| Compound | Space group | System | Theory | Remark | Result |
|---|---|---|---|---|---|
| orthorhombic barium lanthanum gold telluride BaLaAuTe₃ | Cmcm | manganese substituting for gold (MnAu), 1 in 6 | HSE06 | doubtful: it includes the strain energy of another functional's geometry | ΔE_sub 0.12 eV |
| tetragonal calcium bismuth sulfide Ca₈Bi₅S | I4̄ | neutral vacant bismuth site (VBi) (site 1 of 2), 28-atom cell, from the pure elements | LDA | doubtful: it includes the strain energy of another functional's geometry | formation energy E_f 1.57 eV |
| rhombohedral Ba₂PtCuZn₆ intermetallic | R3̄m | (101̄0) slab, 7.6 Å film | r2SCAN+SOC | - | work function φ 2.91 eV |
| orthorhombic WMo₂Ge₄Si₂ | Fmm2 | carbon substituting for germanium (CGe) (next to 4 Ge, 2 Mo, 1 Si and 3 W), 8.33% C | r2SCAN | - | density of states within about 0.4 eV of the Fermi energy 0.225 states/eV per atom |
| marcasite-type RuN₂ | - | indium substituting for ruthenium (InRu), 1 in 8 | PBEsol | - | density of states within about 0.4 eV of the Fermi energy 0.367 states/eV per atom |
| monoclinic Si₇Ge₄Sn₃ | Cm | - | PBEsol | - | computed largest energy gap near the Fermi level 0.211 eV; computed HOMO-LUMO energy gap ΔEHL 0.211 eV |
| monoclinic Ga₆NP₃As₂ | Pm | mercury substituting for gallium (HgGa) (site 5 of 6), 1 in 12 | HSE06 | doubtful: it includes the strain energy of another functional's geometry | ΔE_sub 1.50 eV |
| trigonal RbAgSiF₆ | P312 | neutral hydrogen at an interstitial site (Hᵢ), 27-atom cell | TASK | - | cell spin magnetic moment 1 μB; maximum local spin moment 0.283 μB |